Simulation summary

| Formula | Space group | Method | Shear modulus μ [GPa] | Young modulus [GPa] |
|---|---|---|---|---|
| Li5InTe4 | P-42m, no. 111 | r²SCAN+rVV10 | 15 | 38 |
| Lu2Co15Ru2 | P63/mmc | r2SCAN | 76 | 198 |
| Ni2BeSi | P21, no. 4 | r2SCAN | 109 | 279 |
| La3Al7 | Cmcm | r2SCAN | 46 | 111 |
| YPt6In2 | R3m, no. 160 | r2SCAN | 42.5 | 116 |
| Co2Pd11In3S2 | I4/mmm, no. 139 | r2SCAN | 43 | 117 |
| MnBe3 | Pmmn | r2SCAN | 134 | 286 |
| ZnSn2Sb2 | I41/amd, no. 141 | r²SCAN+rVV10 | 25 | 65 |
| CoO2 | Pa-3 | r²SCAN+U | 79 | 204 |
| Ce3Pr | Pm-3m, no. 221 | r2SCAN | 16 | 35 |
| V9Os3Ir2B22 | P-6m2, no. 187 | r2SCAN | 221 | 533 |
| Co2CuAl3 | P-3m1, no. 164 | r2SCAN | 93 | 234 |